Computed values

At the r2SCAN level, AlIn2Ga3Sb6 (P31m) shows a computed E<sub>gap</sub> of 0.00 eV.

According to r2SCAN, GeSi<sub>2</sub> (Imm2) has a computed E<sub>gap</sub> of 0.75 eV.

According to PBE, ordered Sn0.25Ge0.75Se0.25S0.25Te0.5 (Pm) has a computed E<sub>gap</sub> of 0.59 eV.

According to HSE06@PBE, the GaInPAs(11-20) surface (P3m1) (8.3 Å film) has a computed E<sub>gap</sub> of 1.97 eV.